First-principles data

Q: What does r²SCAN give for Ti2Nb3Al4 (space group C2/m)?
A: The Im ε_inter at ħω = 3 eV is 19 and the Im ε_inter at ħω = 5 eV is 8.5.